First-principles data

F-43m CuCl(110) on R-3c Ba3W2O9(11-23) / r2SCAN+rVV10 with HSE06 band edges / valence band offset Ev(film) − Ev(substrate): 2.88 eV / conduction band offset Ec(film) − Ec(substrate): 0.322 eV
P42/mnm MgF2(110) on I4/mmm Ba2ZnN2(110) / r2SCAN+rVV10 with HSE06 band edges / valence band offset Ev(film) − Ev(substrate): -8.19 eV / conduction band offset Ec(film) − Ec(substrate): 0.258 eV
SrSe(100) (Fm-3m) on RbN3(112) (I4/mcm), fit 2 / r2SCAN+rVV10 with HSE06 band edges / valence band offset Ev(film) − Ev(substrate): 1.85 eV / conduction band offset Ec(film) − Ec(substrate): -0.769 eV
SrTe(100) (Fm-3m) on GaBO3(10-14) (R-3c) / r2SCAN+rVV10 with HSE06 band edges / valence band offset Ev(film) − Ev(substrate): 3.93 eV / conduction band offset Ec(film) − Ec(substrate): -0.181 eV
KSmS2(0001) (R-3m) on Ba3W2O9(11-23) (R-3c) / r2SCAN+rVV10 with HSE06 band edges (remark: 4f levels left out) / valence band offset Ev(film) − Ev(substrate): 3.18 eV / conduction band offset Ec(film) − Ec(substrate): 1.35 eV
MgO2H2(0001) (P-3m1) on NaScO2(0001) (R-3m) / r2SCAN+rVV10 with HSE06 band edges / valence band offset Ev(film) − Ev(substrate): -2.31 eV / conduction band offset Ec(film) − Ec(substrate): -1.55 eV
BaCO3(001) (Pnma) on AgScO2(0001) (R-3m) / r2SCAN+rVV10 with HSE06 band edges / valence band offset Ev(film) − Ev(substrate): -1.46 eV / conduction band offset Ec(film) − Ec(substrate): 1.29 eV
PbI2(0001) (P63mc) [4H polytype] on BaTe3(101) (P-421m) / r2SCAN+rVV10 with HSE06 band edges / valence band offset Ev(film) − Ev(substrate): -0.887 eV / conduction band offset Ec(film) − Ec(substrate): -0.0704 eV